Relaxed structures from a DFT study of Pd at the coincidence interface of Mo(110) with TiN(001)

They can include metastable forms and reference structures, such as a clean host or a free molecule. Learned potentials proposed many of the starting structures, and made any amorphous part.

A periodic cell (Mo70N40PdTi40), relaxed in r2SCAN with the first 32 atoms held:
151
Lattice="8.1857 0 0 1.819 10.29 0 0 0 22.2019" pbc="T T T"
N 4.09 0.006 18.455
N 6.087 2.063 18.514
N 3.911 8.24 18.514
N 8.182 0.006 18.633
Ti 6.169 0.065 18.627
Ti 4.034 2.012 18.583
Ti 6.021 4.099 18.626
Ti 3.978 6.204 18.626
Ti 5.964 8.291 18.583
Ti 3.829 10.238 18.627
N 2.019 2.012 18.674
Ti 8.172 2.114 18.725
N 4.009 4.093 18.707
N 8.087 4.115 18.713
Ti 1.993 4.153 18.685
N 1.911 6.188 18.713
N 5.989 6.21 18.707
Ti 8.005 6.15 18.685
Ti 1.826 8.189 18.725
N 7.979 8.291 18.674
Mo 4.085 3.926 20.912
Mo 5.914 6.377 20.912
Mo 2.296 1.406 21.02
Mo 7.702 8.897 21.02
Mo 7.676 1.219 21.227
Mo 5.025 1.287 21.184
Mo 6.89 3.856 21.203
Mo 3.109 6.447 21.203
Mo 4.973 9.016 21.184
Mo 2.322 9.084 21.227
Mo 1.296 3.853 21.275
Mo 8.702 6.45 21.275
Mo 4.089 0.007 1.057
Mo 3.176 2.606 1.105
Mo 5.879 2.582 1.092
Mo 2.302 5.148 1.148
Mo 4.999 5.151 1.086
Mo 7.695 5.157 1.149
Mo 4.117 7.722 1.093
Mo 6.82 7.697 1.106
Mo 1.369 0.047 1.151
Mo 0.46 2.554 1.167
Mo 9.537 7.75 1.167
Mo 8.627 10.256 1.151
Mo 2.294 1.287 3.341
Mo 4.994 1.295 3.338
Mo 4.096 3.867 3.34
Mo 6.811 3.869 3.341
Mo 3.184 6.434 3.341
Mo 5.899 6.438 3.341
Mo 5 9.008 3.337
Mo 7.701 9.018 3.341
Mo 7.716 1.294 3.35
Mo 1.362 3.864 3.353
Mo 8.634 6.44 3.352
Mo 2.28 9.01 3.35
Mo 0.481 2.577 5.548
Mo 5.916 2.593 5.539
Mo 4.079 7.711 5.538
Mo 9.513 7.728 5.548
Mo 1.361 0.005 5.553
Mo 4.088 0.007 5.589
Mo 6.813 0.01 5.553
Mo 3.189 2.584 5.572
Mo 2.27 5.151 5.563
Mo 4.997 5.151 5.581
Mo 7.725 5.154 5.563
Mo 6.805 7.719 5.571
Mo 5.139 1.492 7.731
Mo 4.852 8.813 7.726
Mo 2.295 1.27 7.767
Mo 7.749 1.274 7.763
Mo 1.363 3.796 7.797
Mo 4.114 3.916 7.831
Mo 6.933 3.916 7.768
Mo 3.062 6.388 7.769
Mo 5.881 6.389 7.833
Mo 8.631 6.509 7.798
Mo 2.245 9.032 7.762
Mo 7.7 9.034 7.768
Pd 4.085 0.001 9.501
Mo 1.487 0.061 9.973
Mo 8.345 2.376 10.012
Mo 3.543 2.479 10.012
Mo 6.472 7.816 10.003
Mo 1.658 7.924 10.009
Mo 8.507 10.243 9.972
Mo 5.826 4.12 10.115
Mo 2.071 4.541 10.146
Mo 7.934 5.753 10.144
Mo 4.171 6.18 10.115
N 2.027 0.007 12.113
Ti 4.09 0.005 12.096
N 6.152 0.006 12.113
N 4.01 2.073 12.147
Ti 6.072 2.063 12.113
Ti 3.928 8.239 12.109
N 5.989 8.229 12.145
Ti 8.182 0.006 12.22
Ti 1.968 2.091 12.191
N 8.122 2.085 12.214
N 1.876 8.218 12.214
Ti 8.03 8.211 12.191
Ti 3.987 4.143 12.272
N 6.031 4.102 12.264
Ti 8.086 4.106 12.294
N 1.942 4.154 12.307
N 8.059 6.149 12.306
Ti 1.913 6.198 12.293
N 3.969 6.2 12.264
Ti 6.013 6.16 12.27
N 4.09 0.005 14.241
Ti 2.044 0 14.259
Ti 6.134 0.012 14.258
N 8.182 0.006 14.325
N 1.994 2.061 14.336
Ti 4.035 2.054 14.3
N 6.084 2.06 14.283
Ti 8.133 2.066 14.328
Ti 1.865 8.236 14.329
N 3.914 8.242 14.283
Ti 5.963 8.248 14.299
N 8.004 8.241 14.335
Ti 1.953 4.127 14.395
N 3.995 4.123 14.381
Ti 6.038 4.106 14.361
N 8.087 4.122 14.394
N 1.911 6.181 14.394
Ti 3.961 6.197 14.362
N 6.003 6.179 14.38
Ti 8.044 6.176 14.394
N 2.039 0.005 16.446
Ti 4.089 0.007 16.433
N 6.14 0.008 16.445
Ti 8.182 0.006 16.483
Ti 1.991 2.049 16.517
N 4.042 2.06 16.454
Ti 6.096 2.05 16.467
N 8.139 2.059 16.5
N 1.95 4.117 16.548
Ti 3.995 4.112 16.537
N 6.047 4.122 16.507
Ti 8.096 4.108 16.521
Ti 1.902 6.194 16.52
N 3.951 6.181 16.506
Ti 6.004 6.191 16.537
N 8.049 6.186 16.547
N 1.859 8.244 16.5
N 5.956 8.242 16.454
Ti 3.901 8.252 16.466
Ti 8.007 8.253 16.516

A periodic cell (Mo69N40PdTi40), relaxed in r2SCAN with the first 32 atoms held:
150
Lattice="8.1857 0 0 1.819 10.29 0 0 0 22.2019" pbc="T T T"
N 4.09 0.006 18.455
N 6.087 2.063 18.514
N 3.911 8.24 18.514
N 8.182 0.006 18.633
Ti 6.169 0.065 18.627
Ti 4.034 2.012 18.583
Ti 6.021 4.099 18.626
Ti 3.978 6.204 18.626
Ti 5.964 8.291 18.583
Ti 3.829 10.238 18.627
N 2.019 2.012 18.674
Ti 8.172 2.114 18.725
N 4.009 4.093 18.707
N 8.087 4.115 18.713
Ti 1.993 4.153 18.685
N 1.911 6.188 18.713
N 5.989 6.21 18.707
Ti 8.005 6.15 18.685
Ti 1.826 8.189 18.725
N 7.979 8.291 18.674
Mo 4.085 3.926 20.912
Mo 5.914 6.377 20.912
Mo 2.296 1.406 21.02
Mo 7.702 8.897 21.02
Mo 7.676 1.219 21.227
Mo 5.025 1.287 21.184
Mo 6.89 3.856 21.203
Mo 3.109 6.447 21.203
Mo 4.973 9.016 21.184
Mo 2.322 9.084 21.227
Mo 1.296 3.853 21.275
Mo 8.702 6.45 21.275
Mo 4.095 0.008 1.071
Mo 3.18 2.607 1.117
Mo 5.883 2.583 1.104
Mo 5.004 5.153 1.099
Mo 4.122 7.726 1.103
Mo 6.824 7.701 1.118
Mo 1.373 0.047 1.166
Mo 0.463 2.557 1.177
Mo 2.309 5.15 1.155
Mo 7.7 5.16 1.157
Mo 9.543 7.751 1.179
Mo 8.634 10.258 1.163
Mo 2.3 1.291 3.359
Mo 5.003 1.3 3.36
Mo 7.721 1.299 3.373
Mo 1.366 3.865 3.374
Mo 4.106 3.869 3.36
Mo 6.815 3.872 3.363
Mo 3.197 6.438 3.365
Mo 5.908 6.448 3.364
Mo 8.646 6.446 3.369
Mo 2.292 9.012 3.377
Mo 5.014 9.011 3.367
Mo 7.718 9.017 3.366
Mo 1.373 0.02 5.585
Mo 4.105 0.002 5.6
Mo 6.819 0.011 5.591
Mo 0.472 2.583 5.568
Mo 3.201 2.589 5.603
Mo 5.914 2.583 5.582
Mo 2.295 5.159 5.574
Mo 5.01 5.16 5.608
Mo 7.728 5.16 5.582
Mo 4.12 7.739 5.596
Mo 6.831 7.721 5.62
Mo 9.547 7.732 5.584
Mo 2.306 1.299 7.791
Mo 7.741 1.269 7.806
Mo 1.355 3.829 7.794
Mo 4.109 3.894 7.849
Mo 6.905 3.896 7.771
Mo 3.13 6.422 7.78
Mo 8.693 6.466 7.795
Mo 2.278 9.043 7.798
Mo 4.969 9.022 7.817
Mo 7.726 8.976 7.848
Mo 5.055 1.354 7.86
Mo 5.909 6.415 7.879
Mo 6.467 0.163 9.916
Mo 3.724 2.047 10.03
Mo 8.357 2.438 9.998
Mo 1.761 7.853 10.006
Mo 3.552 10.2 9.961
Mo 5.765 4.055 10.091
Mo 2.171 4.497 10.106
Mo 7.836 5.789 10.055
Mo 4.207 6.18 10.084
Pd 6.083 8.268 10.087
Ti 4.085 -0.001 12.062
Ti 8.174 0.001 12.098
Ti 1.99 2.078 12.127
Ti 6.082 2.051 12.119
Ti 7.987 8.229 12.115
N 3.843 10.281 12.147
N 7.955 10.287 12.114
N 4.023 2.046 12.196
N 8.139 2.079 12.185
Ti 3.989 4.124 12.218
N 6.031 4.098 12.249
Ti 8.086 4.124 12.193
Ti 1.893 6.194 12.209
Ti 6 6.183 12.222
N 8.024 6.174 12.227
N 1.846 8.228 12.19
Ti 3.91 8.232 12.151
N 1.951 4.141 12.265
N 3.957 6.194 12.259
N 5.958 8.238 12.255
N 4.085 0.005 14.233
Ti 2.035 0.001 14.266
Ti 6.135 0.006 14.264
N 8.177 0.004 14.277
Ti 4.034 2.047 14.294
N 1.99 2.06 14.31
N 6.086 2.056 14.275
Ti 8.136 2.063 14.298
Ti 6.034 4.105 14.336
N 8.085 4.122 14.349
Ti 3.954 6.189 14.349
Ti 8.032 6.181 14.345
Ti 1.848 8.239 14.297
N 3.897 8.24 14.286
Ti 5.953 8.246 14.349
N 7.999 8.238 14.3
Ti 1.952 4.122 14.353
N 3.992 4.119 14.359
N 1.9 6.179 14.353
N 5.995 6.176 14.354
N 2.035 0.008 16.445
Ti 4.086 0.008 16.437
N 6.138 0.006 16.44
N 4.04 2.061 16.448
Ti 8.18 0.007 16.481
Ti 1.984 2.055 16.506
Ti 6.099 2.051 16.453
N 8.137 2.058 16.481
N 1.946 4.119 16.527
Ti 3.99 4.114 16.531
N 6.046 4.12 16.494
Ti 8.096 4.109 16.51
Ti 1.894 6.189 16.508
N 3.947 6.178 16.5
Ti 6.004 6.184 16.526
N 8.046 6.182 16.525
N 1.854 8.243 16.482
Ti 3.893 8.249 16.455
N 5.954 8.241 16.462
Ti 8.009 8.249 16.508

A periodic cell (Mo69N40PdTi40), relaxed in r2SCAN with the first 32 atoms held:
150
Lattice="8.1857 0 0 1.819 10.29 0 0 0 22.2019" pbc="T T T"
N 4.09 0.006 18.455
N 6.087 2.063 18.514
N 3.911 8.24 18.514
N 8.182 0.006 18.633
Ti 6.169 0.065 18.627
Ti 4.034 2.012 18.583
Ti 6.021 4.099 18.626
Ti 3.978 6.204 18.626
Ti 5.964 8.291 18.583
Ti 3.829 10.238 18.627
N 2.019 2.012 18.674
Ti 8.172 2.114 18.725
N 4.009 4.093 18.707
N 8.087 4.115 18.713
Ti 1.993 4.153 18.685
N 1.911 6.188 18.713
N 5.989 6.21 18.707
Ti 8.005 6.15 18.685
Ti 1.826 8.189 18.725
N 7.979 8.291 18.674
Mo 4.085 3.926 20.912
Mo 5.914 6.377 20.912
Mo 2.296 1.406 21.02
Mo 7.702 8.897 21.02
Mo 7.676 1.219 21.227
Mo 5.025 1.287 21.184
Mo 6.89 3.856 21.203
Mo 3.109 6.447 21.203
Mo 4.973 9.016 21.184
Mo 2.322 9.084 21.227
Mo 1.296 3.853 21.275
Mo 8.702 6.45 21.275
Mo 4.093 0.001 1.071
Mo 3.179 2.597 1.117
Mo 5.884 2.574 1.104
Mo 5.002 5.143 1.101
Mo 4.121 7.719 1.101
Mo 6.823 7.691 1.115
Mo 1.37 0.04 1.165
Mo 0.461 2.546 1.176
Mo 2.306 5.138 1.155
Mo 7.698 5.151 1.156
Mo 9.542 7.742 1.177
Mo 8.63 10.25 1.163
Mo 2.292 1.278 3.36
Mo 4.999 1.283 3.364
Mo 7.72 1.281 3.383
Mo 1.365 3.851 3.37
Mo 4.107 3.85 3.363
Mo 6.817 3.853 3.364
Mo 3.192 6.424 3.364
Mo 5.906 6.427 3.357
Mo 8.64 6.431 3.368
Mo 2.285 8.999 3.374
Mo 5.01 8.995 3.36
Mo 7.716 9.008 3.361
Mo 0.466 2.558 5.575
Mo 3.193 2.569 5.605
Mo 5.909 2.553 5.602
Mo 2.283 5.136 5.573
Mo 5.008 5.133 5.6
Mo 7.728 5.133 5.583
Mo 4.105 7.707 5.573
Mo 6.818 7.699 5.595
Mo 9.545 7.715 5.577
Mo 3.194 10.28 5.596
Mo 5.922 10.287 5.585
Mo 8.636 10.273 5.61
Mo 7.747 1.238 7.835
Mo 2.292 1.272 7.794
Mo 1.355 3.811 7.808
Mo 4.109 3.87 7.833
Mo 6.904 3.854 7.791
Mo 3.12 6.411 7.768
Mo 5.916 6.388 7.841
Mo 8.673 6.46 7.802
Mo 4.99 8.937 7.836
Mo 2.3 9.014 7.801
Mo 7.728 8.97 7.798
Mo 5.019 1.334 7.853
Pd 6.229 0.182 10.048
Mo 3.696 2.065 10.024
Mo 8.393 2.488 9.956
Mo 1.676 7.843 9.99
Mo 6.231 8.25 10.021
Mo 3.71 10.123 9.974
Mo 5.732 4.069 10.09
Mo 2.195 4.541 10.08
Mo 7.781 5.841 10.097
Mo 4.263 6.302 10.073
Ti 4.083 0.009 12.081
Ti 8.168 0.023 12.07
Ti 1.985 2.087 12.116
Ti 6.086 2.067 12.144
N 8.133 2.078 12.134
Ti 7.999 8.236 12.141
Ti 3.904 8.257 12.138
N 2.022 0.012 12.177
N 6.139 0.015 12.225
N 4.025 2.053 12.181
Ti 3.988 4.144 12.208
Ti 8.092 4.124 12.187
Ti 1.893 6.204 12.183
Ti 6 6.186 12.207
N 1.841 8.245 12.164
N 5.967 8.258 12.208
N 6.032 4.11 12.251
N 1.954 4.153 12.256
N 3.956 6.213 12.254
N 8.033 6.173 12.268
N 4.082 0.013 14.244
Ti 2.03 0.009 14.277
Ti 6.138 0.012 14.331
N 8.18 0.014 14.264
N 1.992 2.069 14.306
Ti 4.036 2.057 14.29
N 6.088 2.069 14.275
Ti 8.138 2.068 14.284
Ti 6.034 4.117 14.338
N 8.087 4.127 14.345
N 1.903 6.189 14.349
Ti 3.952 6.199 14.346
N 3.901 8.249 14.284
N 7.997 8.243 14.315
Ti 1.849 8.252 14.285
Ti 5.957 8.258 14.304
Ti 1.954 4.133 14.357
N 3.994 4.127 14.352
N 5.996 6.186 14.357
Ti 8.037 6.18 14.357
N 2.037 0.011 16.444
Ti 4.086 0.011 16.437
N 6.139 0.009 16.458
Ti 8.181 0.01 16.486
Ti 1.984 2.059 16.503
N 4.038 2.066 16.452
Ti 6.1 2.058 16.45
N 8.14 2.062 16.479
N 1.947 4.123 16.525
Ti 3.99 4.119 16.525
N 6.046 4.126 16.494
Ti 8.098 4.113 16.503
Ti 1.896 6.193 16.512
N 3.948 6.184 16.496
Ti 6.004 6.189 16.533
N 8.047 6.186 16.528
N 1.856 8.247 16.481
N 5.953 8.243 16.454
Ti 3.892 8.252 16.454
Ti 8.011 8.251 16.506

A periodic cell (Mo69N40PdTi40), relaxed in r2SCAN with the first 32 atoms held:
150
Lattice="8.1857 0 0 1.819 10.29 0 0 0 22.2019" pbc="T T T"
N 4.09 0.006 18.455
N 6.087 2.063 18.514
N 3.911 8.24 18.514
N 8.182 0.006 18.633
Ti 6.169 0.065 18.627
Ti 4.034 2.012 18.583
Ti 6.021 4.099 18.626
Ti 3.978 6.204 18.626
Ti 5.964 8.291 18.583
Ti 3.829 10.238 18.627
N 2.019 2.012 18.674
Ti 8.172 2.114 18.725
N 4.009 4.093 18.707
N 8.087 4.115 18.713
Ti 1.993 4.153 18.685
N 1.911 6.188 18.713
N 5.989 6.21 18.707
Ti 8.005 6.15 18.685
Ti 1.826 8.189 18.725
N 7.979 8.291 18.674
Mo 4.085 3.926 20.912
Mo 5.914 6.377 20.912
Mo 2.296 1.406 21.02
Mo 7.702 8.897 21.02
Mo 7.676 1.219 21.227
Mo 5.025 1.287 21.184
Mo 6.89 3.856 21.203
Mo 3.109 6.447 21.203
Mo 4.973 9.016 21.184
Mo 2.322 9.084 21.227
Mo 1.296 3.853 21.275
Mo 8.702 6.45 21.275
Mo 4.091 0.011 1.068
Mo 3.177 2.609 1.118
Mo 5.88 2.586 1.103
Mo 5 5.155 1.099
Mo 4.117 7.728 1.103
Mo 6.821 7.702 1.117
Mo 1.37 0.051 1.161
Mo 0.458 2.559 1.176
Mo 2.303 5.15 1.156
Mo 7.696 5.163 1.154
Mo 9.541 7.753 1.175
Mo 8.629 10.26 1.163
Mo 2.288 1.297 3.356
Mo 4.995 1.304 3.361
Mo 7.718 1.3 3.374
Mo 1.357 3.871 3.369
Mo 4.095 3.874 3.364
Mo 6.808 3.871 3.364
Mo 3.188 6.443 3.362
Mo 5.902 6.447 3.358
Mo 8.638 6.45 3.375
Mo 2.281 9.015 3.377
Mo 5.004 9.017 3.362
Mo 7.713 9.024 3.358
Mo 1.368 0.026 5.582
Mo 4.091 0.014 5.577
Mo 6.803 0.012 5.596
Mo 0.464 2.583 5.581
Mo 3.186 2.594 5.6
Mo 5.906 2.587 5.577
Mo 2.278 5.171 5.592
Mo 4.998 5.165 5.604
Mo 7.72 5.161 5.577
Mo 4.095 7.725 5.579
Mo 6.813 7.728 5.609
Mo 9.54 7.746 5.584
Mo 2.29 1.312 7.809
Mo 7.731 1.262 7.808
Mo 1.334 3.846 7.815
Mo 4.086 3.911 7.826
Mo 6.89 3.875 7.772
Mo 3.111 6.429 7.787
Mo 5.905 6.432 7.826
Mo 8.644 6.466 7.813
Mo 4.949 8.984 7.83
Mo 7.703 9.01 7.824
Mo 2.269 9.059 7.762
Mo 5.029 1.351 7.854
Mo 3.621 10.186 9.943
Mo 6.335 0.212 9.952
Mo 3.738 2.009 10.046
Mo 8.382 2.41 10.009
Mo 7.78 5.683 10.038
Pd 1.668 7.853 10.006
Mo 6.186 8.259 10.033
Mo 5.727 3.991 10.064
Mo 2.23 4.446 10.116
Mo 4.294 6.237 10.081
Ti 8.182 0.002 12.112
Ti 6.092 2.046 12.128
Ti 1.998 2.071 12.136
Ti 3.907 8.244 12.141
Ti 8.016 8.213 12.112
Ti 5.911 10.283 12.061
N 6.152 -0.001 12.16
N 4.03 2.042 12.212
N 8.151 2.071 12.191
Ti 3.999 4.125 12.222
N 6.04 4.089 12.249
Ti 8.103 4.11 12.189
Ti 1.895 6.193 12.211
N 3.961 6.206 12.228
Ti 6.013 6.164 12.191
N 8.048 6.161 12.21
N 1.856 8.227 12.223
N 5.975 8.242 12.209
N 3.845 10.287 12.166
N 1.964 4.135 12.27
N 4.092 0.001 14.245
Ti 6.144 0.002 14.272
N 8.184 0.004 14.282
Ti 4.041 2.046 14.299
N 1.997 2.06 14.318
N 6.093 2.055 14.284
Ti 8.142 2.061 14.3
Ti 6.042 4.107 14.347
N 8.094 4.12 14.348
N 1.909 6.175 14.345
Ti 3.96 6.192 14.33
N 6.002 6.178 14.345
Ti 8.041 6.174 14.349
N 3.909 8.238 14.279
Ti 5.963 8.246 14.296
N 8 8.234 14.298
Ti 3.857 10.285 14.284
Ti 1.961 4.124 14.352
N 4 4.119 14.357
Ti 1.856 8.24 14.354
N 2.041 0.007 16.449
Ti 4.09 0.006 16.438
N 6.14 0.004 16.445
Ti 8.183 0.005 16.478
Ti 1.988 2.054 16.511
N 4.044 2.059 16.451
Ti 6.102 2.054 16.459
N 8.141 2.059 16.484
N 1.95 4.117 16.527
Ti 3.994 4.114 16.527
N 6.049 4.121 16.495
Ti 8.1 4.11 16.506
Ti 1.9 6.188 16.499
N 3.952 6.176 16.495
Ti 6.007 6.184 16.526
N 8.048 6.181 16.524
N 1.858 8.241 16.5
Ti 3.898 8.246 16.45
N 5.956 8.239 16.45
Ti 8.009 8.245 16.504

A periodic cell (Mo69N40PdTi40), relaxed in r2SCAN with the first 32 atoms held:
150
Lattice="8.1857 0 0 1.819 10.29 0 0 0 22.2019" pbc="T T T"
N 4.09 0.006 18.455
N 6.087 2.063 18.514
N 3.911 8.24 18.514
N 8.182 0.006 18.633
Ti 6.169 0.065 18.627
Ti 4.034 2.012 18.583
Ti 6.021 4.099 18.626
Ti 3.978 6.204 18.626
Ti 5.964 8.291 18.583
Ti 3.829 10.238 18.627
N 2.019 2.012 18.674
Ti 8.172 2.114 18.725
N 4.009 4.093 18.707
N 8.087 4.115 18.713
Ti 1.993 4.153 18.685
N 1.911 6.188 18.713
N 5.989 6.21 18.707
Ti 8.005 6.15 18.685
Ti 1.826 8.189 18.725
N 7.979 8.291 18.674
Mo 4.085 3.926 20.912
Mo 5.914 6.377 20.912
Mo 2.296 1.406 21.02
Mo 7.702 8.897 21.02
Mo 7.676 1.219 21.227
Mo 5.025 1.287 21.184
Mo 6.89 3.856 21.203
Mo 3.109 6.447 21.203
Mo 4.973 9.016 21.184
Mo 2.322 9.084 21.227
Mo 1.296 3.853 21.275
Mo 8.702 6.45 21.275
Mo 5.885 2.545 1.106
Mo 3.18 2.567 1.118
Mo 5.003 5.113 1.101
Mo 4.123 7.686 1.1
Mo 6.825 7.659 1.114
Mo 5.913 10.26 1.07
Mo 1.37 0.006 1.167
Mo 0.461 2.515 1.175
Mo 2.309 5.107 1.157
Mo 7.7 5.119 1.158
Mo 9.544 7.708 1.177
Mo 8.631 10.217 1.162
Mo 2.3 1.216 3.358
Mo 5.005 1.22 3.364
Mo 7.719 1.225 3.374
Mo 1.372 3.788 3.377
Mo 4.112 3.789 3.365
Mo 6.819 3.794 3.367
Mo 3.195 6.365 3.36
Mo 5.913 6.365 3.364
Mo 8.646 6.368 3.37
Mo 2.292 8.941 3.373
Mo 5.02 8.932 3.361
Mo 7.719 8.94 3.358
Mo 0.475 2.463 5.572
Mo 3.207 2.475 5.603
Mo 5.915 2.479 5.605
Mo 2.302 5.037 5.575
Mo 5.007 5.045 5.611
Mo 7.728 5.028 5.594
Mo 1.358 7.616 5.575
Mo 4.11 7.614 5.579
Mo 6.833 7.608 5.614
Mo 3.191 10.188 5.575
Mo 5.924 10.187 5.583
Mo 8.636 10.179 5.604
Mo 7.729 1.143 7.794
Mo 2.296 1.165 7.794
Mo 1.379 3.684 7.801
Mo 6.894 3.727 7.785
Mo 3.159 6.275 7.778
Mo 8.739 6.313 7.77
Mo 4.95 8.823 7.797
Mo 2.283 8.915 7.797
Mo 5.006 1.121 7.87
Mo 4.123 3.765 7.874
Mo 5.946 6.278 7.862
Mo 7.719 8.829 7.86
Mo 3.621 2.138 9.923
Mo 6.43 0.107 9.975
Mo 8.388 2.341 9.971
Mo 1.988 4.67 10.042
Mo 3.601 10.12 9.968
Pd 5.87 4.166 10.111
Mo 7.725 6.266 10.087
Mo 4.178 6.541 10.084
Mo 1.672 7.913 10.062
Mo 6.1 8.339 10.117
Ti 4.071 0.098 12.091
Ti 8.164 0.067 12.118
Ti 1.975 2.147 12.102
N 4.014 2.143 12.122
Ti 6.069 2.144 12.063
N 2.015 0.067 12.167
N 6.131 0.088 12.16
N 8.123 2.146 12.159
N 1.934 4.202 12.223
Ti 3.981 4.196 12.158
Ti 8.058 4.196 12.18
Ti 1.888 6.236 12.217
N 3.948 6.246 12.248
Ti 5.977 6.217 12.237
N 1.834 8.287 12.213
Ti 3.883 8.303 12.175
N 5.938 8.329 12.242
Ti 7.983 8.299 12.194
N 6.015 4.183 12.298
N 8.015 6.236 12.269
N 4.075 0.061 14.246
Ti 2.024 0.055 14.281
Ti 6.126 0.066 14.275
N 8.167 0.057 14.284
N 1.982 2.112 14.296
Ti 4.026 2.109 14.284
N 6.077 2.109 14.253
Ti 8.123 2.114 14.276
Ti 1.941 4.165 14.337
N 3.979 4.165 14.331
N 8.08 4.164 14.336
Ti 3.943 6.223 14.344
Ti 1.839 8.287 14.312
N 3.893 8.283 14.307
Ti 5.946 8.302 14.307
N 7.987 8.287 14.336
Ti 6.029 4.154 14.382
N 1.891 6.225 14.358
N 5.984 6.226 14.361
Ti 8.025 6.218 14.362
N 2.032 0.03 16.446
Ti 4.08 0.032 16.435
N 6.133 0.029 16.443
N 4.035 2.083 16.444
Ti 8.177 0.032 16.481
Ti 1.981 2.079 16.505
Ti 6.094 2.075 16.457
N 8.133 2.082 16.478
N 1.943 4.14 16.518
Ti 3.983 4.134 16.528
N 6.04 4.143 16.504
Ti 8.094 4.13 16.503
Ti 1.893 6.21 16.512
N 3.942 6.201 16.498
Ti 5.996 6.208 16.53
N 8.041 6.205 16.531
N 1.85 8.265 16.49
Ti 3.887 8.271 16.46
N 5.948 8.264 16.456
Ti 8.006 8.272 16.506

A periodic cell (Mo69N40PdTi40), relaxed in r2SCAN with the first 32 atoms held:
150
Lattice="8.1857 0 0 1.819 10.29 0 0 0 22.2019" pbc="T T T"
N 4.09 0.006 18.455
N 6.087 2.063 18.514
N 3.911 8.24 18.514
N 8.182 0.006 18.633
Ti 6.169 0.065 18.627
Ti 4.034 2.012 18.583
Ti 6.021 4.099 18.626
Ti 3.978 6.204 18.626
Ti 5.964 8.291 18.583
Ti 3.829 10.238 18.627
N 2.019 2.012 18.674
Ti 8.172 2.114 18.725
N 4.009 4.093 18.707
N 8.087 4.115 18.713
Ti 1.993 4.153 18.685
N 1.911 6.188 18.713
N 5.989 6.21 18.707
Ti 8.005 6.15 18.685
Ti 1.826 8.189 18.725
N 7.979 8.291 18.674
Mo 4.085 3.926 20.912
Mo 5.914 6.377 20.912
Mo 2.296 1.406 21.02
Mo 7.702 8.897 21.02
Mo 7.676 1.219 21.227
Mo 5.025 1.287 21.184
Mo 6.89 3.856 21.203
Mo 3.109 6.447 21.203
Mo 4.973 9.016 21.184
Mo 2.322 9.084 21.227
Mo 1.296 3.853 21.275
Mo 8.702 6.45 21.275
Mo 4.09 0.013 1.069
Mo 3.178 2.612 1.114
Mo 5.88 2.587 1.103
Mo 5.001 5.157 1.1
Mo 4.119 7.728 1.101
Mo 6.822 7.703 1.117
Mo 1.37 0.053 1.165
Mo 0.458 2.561 1.177
Mo 2.303 5.153 1.156
Mo 7.696 5.165 1.154
Mo 9.542 7.756 1.175
Mo 8.629 10.264 1.161
Mo 2.287 1.3 3.36
Mo 4.993 1.306 3.361
Mo 7.714 1.306 3.374
Mo 1.358 3.874 3.368
Mo 4.098 3.876 3.36
Mo 6.809 3.88 3.368
Mo 3.189 6.448 3.365
Mo 5.902 6.452 3.362
Mo 8.634 6.453 3.373
Mo 2.282 9.02 3.372
Mo 5.004 9.02 3.362
Mo 7.711 9.026 3.359
Mo 1.369 0.028 5.591
Mo 4.095 0.019 5.576
Mo 6.813 0.019 5.592
Mo 3.183 2.603 5.596
Mo 5.9 2.596 5.583
Mo 8.641 2.592 5.577
Mo 2.275 5.166 5.572
Mo 5.005 5.171 5.614
Mo 7.718 5.173 5.595
Mo 4.099 7.738 5.584
Mo 6.801 7.734 5.614
Mo 9.535 7.752 5.57
Mo 2.287 1.319 7.793
Mo 7.73 1.281 7.807
Mo 5.037 1.355 7.841
Mo 1.335 3.845 7.79
Mo 4.083 3.913 7.816
Mo 6.882 3.871 7.818
Mo 3.074 6.438 7.763
Mo 8.651 6.492 7.771
Mo 7.707 9.01 7.798
Mo 2.267 9.056 7.811
Mo 5.902 6.435 7.895
Mo 4.964 9.009 7.861
Mo 6.41 0.138 9.957
Mo 3.75 2.004 10.042
Mo 8.369 2.419 10.006
Mo 1.656 7.899 9.971
Mo 6.264 8.218 9.985
Mo 3.596 10.145 9.964
Mo 5.627 4.012 10.068
Mo 2.3 4.409 10.097
Pd 7.859 5.689 10.054
Mo 4.179 6.248 10.097
Ti 5.921 10.268 12.044
Ti 1.997 2.07 12.141
Ti 6.097 2.057 12.11
Ti 3.913 8.232 12.122
Ti 1.818 10.288 12.094
N 6.153 0.003 12.161
N 4.032 2.03 12.21
N 8.15 2.072 12.189
Ti 3.997 4.12 12.202
N 6.042 4.101 12.222
Ti 8.096 4.121 12.21
Ti 1.891 6.183 12.199
Ti 6.041 6.15 12.204
N 1.856 8.223 12.185
N 5.981 8.226 12.18
Ti 8.012 8.213 12.155
N 3.853 10.28 12.165
N 1.961 4.136 12.255
N 3.971 6.195 12.259
N 8.046 6.159 12.311
N 5.912 10.285 14.239
N -0.001 -0.001 14.278
Ti 6.143 0.007 14.273
Ti 4.042 2.037 14.297
N 1.998 2.056 14.313
N 6.094 2.055 14.277
Ti 8.144 2.055 14.301
Ti 1.96 4.121 14.348
Ti 6.041 4.106 14.338
N 8.093 4.111 14.341
Ti 3.959 6.187 14.34
N 6.002 6.173 14.348
Ti 1.861 8.232 14.304
N 3.912 8.235 14.279
Ti 5.962 8.238 14.29
N 8.005 8.235 14.315
Ti 3.861 10.283 14.269
N 4 4.114 14.352
N 1.912 6.175 14.353
Ti 8.048 6.173 14.412
N 2.041 0.004 16.442
Ti 4.09 0.005 16.441
N 6.141 0.005 16.442
N 4.044 2.058 16.448
N 5.956 8.239 16.45
Ti 8.184 0.004 16.485
Ti 1.989 2.05 16.505
Ti 6.101 2.052 16.456
N 8.141 2.055 16.482
N 1.951 4.114 16.527
Ti 3.994 4.111 16.534
N 6.048 4.119 16.495
Ti 8.101 4.106 16.506
Ti 1.902 6.187 16.51
N 3.952 6.176 16.496
Ti 6.004 6.182 16.528
N 8.05 6.179 16.546
N 1.86 8.241 16.486
Ti 3.899 8.247 16.455
Ti 8.011 8.246 16.501
